| Formula | Space group | System | Method | Calculated band gap Eg [eV] |
|---|---|---|---|---|
| TiV4Si3 | I4/mcm | +2.4% biaxial strain in the (001) plane, other dimensions held | DFT-PBE | 0.00 |
| CoCu4 | R-3m | - | DFT (LDA) | 0.00 |